According to HSE06 on r²SCAN geometries, a Ga atom (bonded to 4 O; 2.90 Å from the defect) at an O vacancy (charge 0; the missing O was bonded to 2 In and 1 Ga; nearest metals In at 1.5 Å, In at 2.0 Å, Ga at 2.9 Å, Ga at 3.2 Å and In at 3.2 Å) in low-density amorphous InGaZnO4 (5.53 g/cm³) (remark: such values missed their lab check; a learned potential made the glass) has a ⁷¹Ga quadrupolar coupling constant C_Q of 15.1 MHz.